DFT results

H at the Σ7 (321)[-111] symmetric tilt grain boundary in bcc W, one solute atom per 0.94 nm² / DFT-r2SCAN (remark: this method missed its lab check) / segregation energy from an interstitial site in bulk W (negative if bound) (most stable site) -1.01 eV
Cu (space group Fm-3m, no. 225), Cd diffusion by exchange with a vacancy, substitutional on the Cu site, paired with V_Cu / PBEsol on r²SCAN geometries (remark: not checked against measurements) / migration barrier (in all three dimensions) 0.83 eV / top of the highest hop in which the guest moves (above the lowest guest-vacancy pair) 0.45 eV / solute-vacancy binding energy (positive if they attract) 0.26 eV
4H-SiC, complex formed by substitutional As on the Si site and substitutional Cl on the C site, Si at the h site, C at the k site, total moment 0 μB for q = +2 and 1 μB for q = +1, metastable geometry for q = +1 / DD-r²SCAN (remark: such values missed their lab check) / relaxation energy (charge +2, from the geometry of charge +1) 0.77 eV / Huang Rhys factor (charge +2, from the geometry of charge +1) 15 / effective phonon energy (charge +2, along the +2/+1 configuration coordinate) 49 meV / relaxation energy (charge +1, from the geometry of charge +2) 0.48 eV / Huang Rhys factor (charge +1, from the geometry of charge +2) 9.7 / effective phonon energy (charge +1, along the +2/+1 configuration coordinate) 44 meV
amorphous mixed oxide of indium, gallium and zinc in the atomic proportions 1:2:1, Zn atom (neighbours O at 1.95, 1.99, 2.13 and 2.28 Å; H at 1.69 Å; nearest metal Ga at 2.79 Å; 1.69 Å from the defect) at interstitial H (charge -1; as H on metal; nearest metals Zn at 1.7 Å, Ga at 1.9 Å, Zn at 2.4 Å, Ga at 2.5 Å and In at 3.4 Å) / HSE06 on r²SCAN geometries (remark: such values missed their lab check; a learned potential made the glass; usually not the lowest form at this charge) / quadrupole coupling C_Q of ⁶⁷Zn 20.4 MHz / field-gradient asymmetry η 0.72
hydroxylated α-cristobalite SiO2(101) (single silanols, 4.9 OH/nm²), band of the bend of CH bonded to two C and Hf (the 4th highest in wavenumber of 5 such; 2 modes per cell) at the reacting site before the step O-Hf(C5H5)(OH)2* + H2O → O-Hf(OH)3* + CpH (earlier: HfCp(NMe2)3 binds at O-H and loses NMe2 as HNMe2, then H2O replaces the grafted group's NMe2 with OH, releasing HNMe2 (twice)), 1.6 nm² surface cell / r²SCAN+rVV10 (remark: such values missed their lab check in r2SCAN+rVV10) / harmonic wavenumber (intensity-weighted mean) 915 cm-1 / harmonic wavenumber with D in place of H 743 cm-1
clean α-Al2O3(0001), surface O atom (bonded to 2 Al, and to W of the adsorbate; 0.2 Å above the adsorbate-free surface's top heavy atom) beside reacted WOCl4 (split into Cl2OW (on Al and O) and 2 × Cl (on Al)), at a coverage of 0.73/nm² / HSE06 ΔSCF on r²SCAN+rVV10 geometries (remark: its lab check passed, but had no case like this; other products may be lower) / core-level O 1s binding energy (from the vacuum level of the adsorbate-free surface, calibrated to one measured line) 536.89 eV / core-level O 1s binding-energy shift (relative to the substrate's own line) 1.66 eV
AlN, complex formed by substitutional Ge on the Al site and a vacant N site, charge -3, spin 1/2, about Cs symmetry, nucleus: N with 4 Al at 1.80 to 2.14 Å, 3.0 Å from the atom with the most spin / r²SCAN on HSE06 geometries (remark: in a test radical the isotropic part was over 25% off the all-electron value) / isotropic ¹⁴N hyperfine coupling a 5.18 MHz / axial ¹⁴N hyperfine coupling b (A∥ = a + 2b) 1.13 MHz
ZnEt2 adsorbed on Ge(110), with one H on each top Ge atom, coverage 0.74 per nm², intact / r²SCAN+rVV10 (remark: not checked against measurements) / adsorption energy (negative if bound) -0.46 eV
bare Ni(111) substrate, ordered monolayer of the phosphonic acid C6H7O3P (R-PO(OH)2 → RPO3* + H2, R = phenyl) / r²SCAN+rVV10 on rev-vdW-DF2 geometries (remark: this kind of calculation missed its lab check) / packing density with the lowest energy per molecule (out of 3.21, 3.85 and 4.81) 3.85 molecules/nm²
a-InGaZnO4 (6.9 OH/nm²), band of the Ga-O stretch of OH bonded to Ga (mixed with the bend of OH bonded to two Zn; the lower in wavenumber of 2 such; 2 modes per cell) at the reacting site before the step O-H* + AlMe3 → O-AlMe2* + CH4, 1.2 nm² surface cell / DFT-PBEsol (remark: such values missed their lab check in r2SCAN+rVV10; one small patch, and a learned potential made the glass) / harmonic wavenumber (intensity-weighted mean) 615 cm-1
In-Zn-O in the amorphous phase (In:Zn at. ratio 1:3), O atom (bonded to 4 Zn; 3.31 Å from the defect) at interstitial H (charge -1; as H on metal; nearest metals Zn at 1.6 Å, Zn at 1.7 Å, Zn at 2.7 Å, In at 2.9 Å and Zn at 3.2 Å) / DFT-r2SCAN (remark: such values missed their lab check; a learned potential made the glass; usually not the lowest form at this charge; includes a lasting rearrangement of the glass) / quadrupole coupling C_Q of ¹⁷O -1.53 MHz / field-gradient asymmetry η 0.26
adsorbate-free Mo(110), C atom (bonded to 3 H and N; one of 4 alike) of intact adsorbed Hf(NEtMe)4, at a coverage of 0.65/nm² / PBEsol ΔSCF on r²SCAN+rVV10 geometries (remark: its lab check passed, but had no case like this) / core-level C 1s binding energy (from the Fermi level, calibrated to one measured line) 285.49 eV
one Ne atom on free-standing monolayer h-BN with a divacancy, in its well within the opening / r²SCAN+rVV10 / widening of the opening (mean in-plane move of the nearest N atoms away from the guest) 0.00 Å
hydrolysis of the Sn–O bond in the SnO2 cluster model Sn(OH)3-OSn(OH)3 by H2O in aqueous solution, hydrolysis in pure H₂O, 6 explicit waters in addition to the reactants / PBE0-D3(BJ)/SMD//B3LYP-D4 (remark: this method missed its lab check; a structure keeps a stray imaginary mode; the metal has fewer neighbors than in many solids, so may react far more easily than its film; the metal may hold too few waters; ωB97M-V's barriers on metals are below measured ones; forms with a further bridge, which can be much lower, were left out) / Gibbs energy barrier at 25 °C (largest rise from the reactants or any minimum reached first) 51.3 kJ/mol / log10 of the Eyring rate per bond in s⁻¹ (25 °C, in pure water) 3.8
the aqueous cleavage of the Ti-O bond of Ti(OH)F2-OTi(OH)3 (a cluster model of TiO2) by acid hydrolysis with H3O⁺, 3 further explicit waters, etchant at 1 mol/L, hydrolysis / ωB97M-V/C-PCM//B3LYP-D4 (remark: this method missed its lab check; includes the metal's uptake of water; the metal may hold too few waters; forms with a further bridge, which can be much lower, were left out) / Gibbs energy of the reactant complex relative to the separated reactants (25 °C) -51.2 kJ/mol / Gibbs energy of the transition state relative to the separated reactants (Ti-O breaks, 25 °C) 0.8 kJ/mol / Gibbs energy of the product complex relative to the separated reactants (25 °C) -7.7 kJ/mol
monoclinic HfO2, complex formed by substitutional Nb on the Hf site and a vacant O site, charge -1, spin 1, on the O site with 4 Hf at a mean 2.20 Å, about C1 symmetry, nucleus: Hf with 6 O at 2.00 to 2.27 Å, 3.28 Å from the atom with the most spin / DFT-HSE06 (remark: hardly checked against measurements for such a metal; the isotropic part lacks core polarization) / isotropic ¹⁷⁷Hf hyperfine coupling a -11.6 MHz / axial ¹⁷⁷Hf hyperfine coupling b (A∥ = a + 2b) -0.94 MHz
perovskite cell of 8 CaTiO3 units with co-substitution of 6 Ca by Nd and 6 Ti by Al, single special quasi-random cell, stress-free bulk, Pm, pseudocubic a ≤ b ≤ c, single domain, 0 K, fixed strain / DFT (LDA) (remark: not checked against measurements; r2SCAN+rVV10 overestimates undoped CaTiO3's permittivity) / permittivity between fields of ±1 MV/cm (along a) 29.3 / polarization induced by 1 MV/cm (along a) 2.51 μC/cm² / energy density stored at 1 MV/cm (along a) 1.25 J/cm³
inward F diffusion at Rh(110), starting at the energetically preferred surface site and ending at the preferred site in the first 2.15 Å below the surface, 1.6 F atoms/nm² / rev-vdW-DF2 + harmonic transition-state theory (remark: not checked against measurements; the saddle leads to a state with a displaced host atom) / log10 of the rate constant in s⁻¹ (200 °C) -37.8 / log10 of the rate constant in s⁻¹ (300 °C) -29.0 / log10 of the rate constant in s⁻¹ (400 °C) -22.9
aqueous cleavage of the Si-O bond of Si(OSiH3)2(O⁻)-OSiH3 (a cluster model of SiO2 in an alkali) by water, associative pathway in pure water, 3 extra explicit H2O / PBE0-D3(BJ)/SMD//B3LYP-D4 (remark: this method missed its lab check; the change with temperature is unreliable) / log10 of the Eyring rate per bond in s⁻¹ (80 °C, in pure water) 1.0 / log10 of the Eyring rate per bond in s⁻¹ (160 °C, in pure water) 2.9
the aqueous conversion of [Bi(C2H4NO2)(OH)(H2O)3]⁺ (pentagonal pyramidal, singlet, ligand bound by 1 amine N and 1 carboxyl O) to [Bi(C2H4NO2)(OH)(H2O)2]⁺ (square pyramidal, singlet, ligand bound by 1 amine N and 1 carboxyl O), balanced by liquid water; ligand, in any protonation state: glycinate / ωB97M-V/SMD//B3LYP-D4 with no outer waters (remark: not checked against measurements) / standard Gibbs energy change at 25 °C -4.7 kJ/mol
amorphous mixed oxide of indium, gallium and zinc in the atomic proportions 3:1:1, O atom (bonded to 3 In and 1 Zn; 3.96 Å from the defect) at an O vacancy with one H 3.9 Å away (charge +1; as H on metal; the missing O was bonded to 1 In and 3 Zn; the metals nearest to the vacant site are Zn at 2.0 Å, Zn at 2.1 Å, Zn at 2.4 Å, In at 2.5 Å and In at 3.0 Å) / HSE06 on r²SCAN geometries (remark: such values missed their lab check; a learned potential made the glass) / quadrupole coupling C_Q of ¹⁷O -2.40 MHz
the reaction Si2Cl6* → 2 SiCl3* on Co/Si-terminated CoSi(100) precovered with 2.6 acac per nm², 1.56 nm² cell, acac: acetylacetonate / rev-vdW-DF2 (remark: this method missed its lab check on clean surfaces' barriers; a lower path, on which other bonds change too, may exist) / activation barrier from the adsorbed reactant 2.24 eV / energy of the transition state relative to the gas-phase reactant 1.71 eV
saddle point for the gas-phase W(CH3)6 + HCOOH → W(HCOO)(CH3)5 + CH4 protonolysis reaction, via the spin-singlet route / ωB97X-D3(BJ) / magnitude of the imaginary frequency 1183 cm-1 / total Hirshfeld charge on the first reactant's atoms -0.01 e
amorphous Si3N4 substrate covered with NH2 at 4.3 per nm² and NH at 4.3 per nm², etch step (*N)2Si(OH)2 + H2O(g) → (*N)Si(OH)3 + *NH (H2O breaking the Si-N back bond, with a neighbouring group of the surface as the proton's relay; once the site has reacted with 1 H2O), Si site with initial bond lengths Si-O 1.65, 1.66 Å and Si-N 1.74, 1.74 Å, breaking the 1.74 Å bond, 1.16 nm² cell / rev-vdW-DF2//r²SCAN+rVV10 (remark: not checked against measurements; one patch of a glass that a learned potential made; one site of one small amorphous model; the surface is metastable, as it has a lower form) / adsorption energy before reaction (negative if bound) -0.69 eV / reaction energy (from the separated reactants to the product, at the best site found) -1.32 eV
InAs (F-43m) with 6.25% of the As atoms replaced by Sn (1.1×10²¹ cm⁻³), periodic dopant array, charge state q = 0, cell fixed to the undoped r2SCAN+rVV10 lattice, no SOC / LAK on r²SCAN geometries (remark: not checked against measurements; the band is ill-defined at some k-points) / Fermi level below the valence band edge 0.225 eV / Fermi level below the conduction band edge 0.671 eV
heavily Be-doped GaAlAs2 (P-4m2) with 6.25% substitution on the Ga sublattice (6.8×10²⁰ cm⁻³), ordered alloy phase, periodic dopants in the neutral charge state, undoped r2SCAN lattice vectors, spin-orbit effects omitted / HSE06 on r²SCAN geometries (remark: this method missed its lab check) / rise of the absorption edge 0.256 eV / optical effective mass of the holes 0.470 m_e / unscreened plasma energy 1.42 eV
antipolar orthorhombic (Pbca) Hf0.25Zr0.75O2 with Al on 6.25% of the cation sites and compensating vacancies on 1.56% of the O sites, stress-free, one quasi-random Zr23Hf7Al2O63 cell / r²SCAN+rVV10 / effective coordination number of O 3.3 / mean bond length of O 2.121 Å
a-Ga2O3, O atom (bonded to 3 Ga; 3.65 Å from the defect) at interstitial H (charge -1; as a hydroxyl; nearest metals Ga at 2.5 Å, Ga at 2.5 Å, Ga at 2.7 Å, Ga at 3.2 Å and Ga at 3.2 Å) / HSE06 on r²SCAN geometries (remark: such values missed their lab check; a learned potential made the glass; metals trap two of the electrons) / quadrupole coupling C_Q of ¹⁷O 5.38 MHz
cubic BAs, substitutional C on the As site, charge -1, Td symmetry, local vibrational mode: the 2nd highest of 4, mostly of atoms other than the defect's C, 3-fold degenerate, in a phonon gap / HSE06 at r²SCAN's lattice (remark: its lab check passed, but had no case like this) / harmonic wavenumber (64-site cell, one k-point) 595 cm-1
Ga-Zn-O in the amorphous phase (Ga:Zn at. ratio 2:1), O atom (bonded to 2 Ga and 1 Zn; 3.42 Å from the defect) at an O vacancy (charge 0; the missing O was bonded to 2 Ga and 1 Zn; nearest metals Ga at 1.5 Å, Ga at 1.7 Å, Zn at 2.6 Å, Zn at 3.2 Å and Ga at 3.6 Å) / DFT-r2SCAN (remark: such values missed their lab check; a learned potential made the glass) / quadrupole coupling C_Q of ¹⁷O 5.30 MHz / field-gradient asymmetry η 0.58
reaction of Si(NHSiH3)2(OH)-NHSiH3 (cluster model of silicon nitride) with HO2⁻ in water that cleaves the Si-N bond of the cluster while leaving the O-O bond of HO2⁻ intact, explicit solvation by 3 further H2O, 1 mol dm⁻³ etchant, by an associative mechanism / ωB97M-V/C-PCM//B3LYP-D4 (remark: this method missed its lab check) / Gibbs energy of the product complex relative to the separated reactants (25 °C) -15.7 kJ/mol
the reaction CH3OH* → CH2OH* + H* on Ir(211) precovered with 1.6 hfac per nm², 1.82 nm² cell, hfac: hexafluoroacetylacetonate / harmonic transition-state theory on r²SCAN+rVV10//rev-vdW-DF2 (remark: the same calculation in rev-vdW-DF2 missed its lab check on clean surfaces' barriers; any barrier to entering the layer is left out) / log10 of the reaction probability per collision from the gas (300 °C, if the layer doesn't block it) 0.0